DFT results

compound  space group  system  theory  remark  result  experimental value
AuCuSn2 intermetallic  P-3m1  (10-10) slab, 3.7 Å thin film  DFT (PBEsol)  -  mean nearest-neighbour distance 2.611 Å; slab thickness d between the centres of the outermost atoms 1.883 Å; shortest interatomic distance 2.609 Å  -
Na2BrF  P4/mmm  (110) slab, 8.4 Å thin film  DFT (PBE)  -  mean nearest-neighbour distance 2.528 Å; slab thickness d between the centres of the outermost atoms 6.261 Å; shortest interatomic distance 2.244 Å  -
HfGe2N4  R3m  neutral Hf vacancy (6-fold site), 28-atom cell, from the pure elements  SevenNet-0 (machine-learned potential)  -  defect formation energy 11.29 eV  -
Ta6Mo intermetallic  C2/m  (001) slab, 21.7 Å thin film  PET-OMat-S (machine-learned potential)  -  specific surface energy 2.69 J m-2  -
MnCuZn2 intermetallic  P4/mmm  (110) slab, 5.8 Å thin film  DFT (PBE)  -  mean nearest-neighbour distance 2.582 Å; slab thickness d between the centres of the outermost atoms 3.902 Å; shortest interatomic distance 2.543 Å  -
HgSiN2  P3m1  (11-20) surface, 6.3 Å film  PET-OMat-S (machine-learned potential)  doubtful: the cells may differ in a second way, such as a distortion that only some of them made, so their differences needn't come from the stated change  specific surface energy -0.34 J m-2  -
lead tin oxide (PbSnO2)  Imma  -  DFT (PBE)  -  volume per atom 20.8 A^3/atom  -
rutile titanium dioxide  -  (100) slab, 9.2 Å thin film  rigid-ion Morse (force field)  -  specific surface energy 1.85 J m-2  TiO2 (rutile, P42/mnm): mean surface energy 2.2 J/m² (anhydrous surface)
ordered ZrAs0.25P1.75  Pm  -  DFT (PBEsol)  -  volume per atom 16.6 A^3/atom  -
In3Ga2AlN6  Cm  neutral Ga vacancy (site 2 of 2), 36-atom cell, from the pure elements  DFT (PBEsol)  -  defect formation energy 7.38 eV  -
LaPdGa3 intermetallic  I-4m2  (100) slab, 6.3 Å thin film  DFT (PBE)  -  work function 3.40 eV  -
ordered Cd0.5Zn0.5Te  P3m1  (11-20) slab, 4.4 Å thin film  DFT-LDA  -  specific surface energy 0.29 J m-2  -